Simulation summary

Formula & Space group & Theory & Result \\
\hline
Sc4GaGeN & Cmcm & r2SCAN & interband ε2 (0.5 eV) 13; interband ε2 (0.75 eV) 27; interband ε2 (1 eV) 29; interband ε2 (1.25 eV) 25; interband ε2 (1.5 eV) 28; interband ε2 (2 eV) 14 \\
tetragonal CaIr4Si3 & P4/mmm, No. 123 & r2SCAN & interband ε2 (3 eV) 12; interband ε2 (5 eV) 8.2 \\
Y4Ir3Cu & P4/mmm & r2SCAN & interband ε2 (0.5 eV) 81; interband ε2 (0.75 eV) 54; interband ε2 (1 eV) 34; interband ε2 (1.25 eV) 22; interband ε2 (1.5 eV) 15; interband ε2 (2 eV) 9.2 \\
Pt9Zn2Ga & P4/mmm & r2SCAN & interband ε2 (3 eV) 14; interband ε2 (5 eV) 5.7 \\